Calculated properties

Calculations on Si3Ge5 (space group R3m) (+3% biaxial strain in the (0001) plane) with Tersoff (force field) yield a V/N of 22.6 Å^3/atom.
Calculations on orthorhombic iridium aluminum boride (Ir2AlB) (space group Cmcm) with r²SCAN yield a V/N of 12.2 Å^3/atom.
Calculations on trigonal ordered MoTaS2.5Te1.5 (space group P3m1) with r2SCAN+rVV10 yield a V/N of 21.3 Å^3/atom.
Calculations on monoclinic Cd4HfSiO8 (space group P2/m) with HSE yield a V/N of 12.0 Å^3/atom.